Computed values

When the reaction 3 IrF6(g) + 19/2 SiH3N(CH3)2(g) → Ir3Si5(s) + 9/2 SiF4(g) + 19/2 HN(CH3)2(g) + 19/2 H2(g) is calculated with CCSD(T) with measured sublimation enthalpies and rev-vdW-DF2's formation energy of the solid, the Δ_rH(298 K) is -51.28 eV.
We ran ωB97M(2) with measured sublimation enthalpies and rev-vdW-DF2's formation energy of the solid on the reaction 5 Al(C2H5)3(g) + TiI4(g) → TiAl(s) + 4 Al(C2H5)2I(g) + 7/2 C2H4(g) + 7/2 C2H6(g) (remark: the same calculation in ωB97M-V missed its lab check) and found that its Δ_rH(298 K) is -0.73 eV.
We ran ωB97M-V with measured sublimation enthalpies on the reaction Ru(C6H6)(chd)(g) + 5 H2(g) → Ru(s) + 6 C2H4(g) (chd: 1,3-cyclohexadiene) (remark: this method missed its lab check) and found that its Δ_rH(298 K) is 0.01 eV.
When the reaction Ni(PF3)4(g) + 2 SiH4(g) → NiSi2(s) + 4 PF3(g) + 4 H2(g) is calculated with ωB97M-V with measured sublimation enthalpies and rev-vdW-DF2's formation energy of the solid (remark: this method missed its lab check), the Δ_rH(298 K) is -0.34 eV.
When the reaction MoH2(EtCp)2(g) + 14 H2O2(g) → Mo(s) + 14 CO2(g) + 24 H2(g) is calculated with CCSD(T) with measured sublimation enthalpies, the Δ_rH(298 K) is -38.62 eV.
When the reaction 6 Al(CH3)3(g) + 1/2 [ScBr3]2(g) → Al3Sc(s) + 3 AlBr(g) + 18 CH3(g) is calculated with ωB97M-V with measured sublimation enthalpies and rev-vdW-DF2's formation energy of the solid (remark: this method missed its lab check), the Δ_rH(298 K) is 35.97 eV.
When the reaction CoH(PF3)4(g) + 1/2 AlCl3(g) → Co(s) + 1/2 AlCl(g) + 4 PF3(g) + HCl(g) is calculated with ωB97M-V with measured sublimation enthalpies (remark: this method missed its lab check), the Δ_rH(298 K) is 2.52 eV.
When the reaction Mo((CH3)3CN)2(N(CH3)2)2(g) + Si2Cl6(g) + 4 H2(g) → MoSi2(s) + 2 CH3C(CH2)CH3(g) + 2 CH3NCH2(g) + 6 HCl(g) + 2 NH3(g) is calculated with ωB97M(2) with measured sublimation enthalpies and rev-vdW-DF2's formation energy of the solid (remark: the same calculation in ωB97M-V missed its lab check), the Δ_rH(298 K) is 4.35 eV.
When the reaction Ti(C6H6)2(g) + 3/2 [AlI3]2(g) + 9/2 H2(g) → Al3Ti(s) + 2 C6H6(g) + 9 HI(g) is calculated with ωB97M(2) with measured sublimation enthalpies and rev-vdW-DF2's formation energy of the solid (remark: the same calculation in ωB97M-V missed its lab check), the Δ_rH(298 K) is 8.61 eV.
We ran ωB97M-V with measured sublimation enthalpies and rev-vdW-DF2's formation energy of the solid on the reaction 2 Ru(dmbd)(CO)3(g) + 3 SiH3N(CH3)2(g) → Ru2Si3(s) + 3 CH3NCH2(g) + 6 C2H2(g) + 6 CO(g) + 10 H2(g) (dmbd: 2,3-dimethylbutadiene) (remark: this method missed its lab check) and found that its Δ_rH(298 K) is 17.41 eV.
We ran CCSD(T) with measured sublimation enthalpies and rev-vdW-DF2's formation energy of the solid on the reaction NbBr5(gas) + 13/8 Si2H6(gas) ⟶ NbSi2(solid) + 5/4 SiBr4(gas) + 39/8 H2(gas) and found that its Δ_rH(298 K) is -3.48 eV.
We ran ωB97M-V with measured sublimation enthalpies and rev-vdW-DF2's formation energy of the solid on the reaction Cu(hfac)(vtms)(g) + 3 [Al(CH3)2Cl]2(g) → CuAl2(s) + Al(hfac)(CH3)2(g) + 3 Al(CH3)Cl2(g) + vtms(g) + 7/3 CH3CCH(g) + 35/6 H2(g) (hfac: hexafluoroacetylacetonate, vtms: vinyltrimethylsilane, SiC5H12) (remark: this method missed its lab check) and found that its Δ_rH(298 K) is 8.43 eV.
When the reaction Co(CO)3(NO)(g) + 6 SiH2Cl2(g) → CoSi2(s) + 4 SiHCl3(g) + 3 CO(g) + 4 H2(g) + NO(g) is calculated with ωB97M-V with measured sublimation enthalpies and rev-vdW-DF2's formation energy of the solid (remark: this method missed its lab check), the Δ_rH(298 K) is -1.38 eV.
When the reaction Ta(N(CH3)2)5(g) + 4 SiH3Cl(g) → TaSi2(s) + 2 SiH2Cl2(g) + 5 CH3NCH2(g) + 13/2 H2(g) is calculated with ωB97M(2) with measured sublimation enthalpies and rev-vdW-DF2's formation energy of the solid (remark: the same calculation in ωB97M-V missed its lab check), the Δ_rH(298 K) is 4.77 eV.
When the reaction 2 Al(CH3CH(CH2)CH3)3(g) + Ni(acac)2(g) → Ni(s) + 2 Al(CH3CH(CH2)CH3)2(acac)(g) + 2 CH3C(CH2)CH3(g) + H2(g) (acac: acetylacetonate) is calculated with CCSD(T) with measured sublimation enthalpies, the Δ_rH(298 K) is -3.23 eV.
When the reaction RhCp(CO)2(g) + 2 AlH3(N(CH3)3)(g) → RhAl(s) + AlCp(g) + 2 N(CH3)3(g) + 2 CO(g) + 3 H2(g) is calculated with ωB97M(2) with measured sublimation enthalpies and rev-vdW-DF2's formation energy of the solid (remark: the same calculation in ωB97M-V missed its lab check), the Δ_rH(298 K) is -0.19 eV.
We ran ωB97M(2) with measured sublimation enthalpies and rev-vdW-DF2's formation energy of the solid on the reaction Pt(CH3)2(cod)(g) + SiH3CH3(g) → PtSi(s) + 11/2 C2H2(g) + 13/2 H2(g) (cod: 1,5-cyclooctadiene) (remark: the same calculation in ωB97M-V missed its lab check) and found that its Δ_rH(298 K) is 11.40 eV.
We ran CCSD(T) with measured sublimation enthalpies on the reaction TaF5(g) + 5/2 [AlH(CH3)2]2(g) → Ta(s) + 1/2 Al(CH3)3(g) + 4 Al(CH3)2F(g) + 1/2 Al(CH3)F2(g) + 5/2 H2(g) and found that its Δ_rH(298 K) is -0.58 eV.
When the reaction Rh(hfac)(CO)2(g) + 2 CH3OH(g) → Rh(s) + 3/2 C2H2(g) + 6 CO(g) + 6 HF(g) (hfac: hexafluoroacetylacetonate) is calculated with ωB97M(2) with measured sublimation enthalpies (remark: the same calculation in ωB97M-V missed its lab check), the Δ_rH(298 K) is 3.75 eV.
We ran ωB97M-V with measured sublimation enthalpies and rev-vdW-DF2's formation energy of the solid on the reaction TaI5(g) + 7/3 [AlI3]2(g) + 7 H2(g) → Al3Ta(s) + 5/3 AlI3(g) + 14 HI(g) (remark: this method missed its lab check) and found that its Δ_rH(298 K) is 11.97 eV.
When the overall reaction IrH(PF3)4(g) + (1/4)CH3CH2OH(g) → Ir(s) + 4PF3(g) + (1/2)CH4(g) + (1/4)H2O(g) is calculated with CCSD(T) with measured sublimation enthalpies, the Δ_rH(298 K) is 2.17 eV.
When the overall reaction TiBr4(g) + 4 SiH2I2(g) = TiSi2(s) + 2 SiI2(g) + 4 HBr(g) + 4 HI(g) is calculated with ωB97M-V with measured sublimation enthalpies and rev-vdW-DF2's formation energy of the solid (remark: this method missed its lab check), the Δ_rH(298 K) is 7.00 eV.
When the reaction Ni(iPr-amd)2(g) + SiH2Cl2(g) → NiSi(s) + 2 CH3CH(CH3)NCCH2(g) + 2 CH3CN(g) + C2H2(g) + 4 H2(g) + 2 HCl(g) (iPr-amd: N,N'-diisopropylacetamidinate) is calculated with ωB97M-V with measured sublimation enthalpies and rev-vdW-DF2's formation energy of the solid (remark: this method missed its lab check), the Δ_rH(298 K) is 7.97 eV.
We ran ωB97M(2) with measured sublimation enthalpies and rev-vdW-DF2's formation energy of the solid on the reaction CoH(PF3)4(g) + SiH3CH3(g) → CoSi(s) + 4 PF3(g) + 3/2 H2(g) + CH4(g) (remark: the same calculation in ωB97M-V missed its lab check) and found that its Δ_rH(298 K) is 2.49 eV.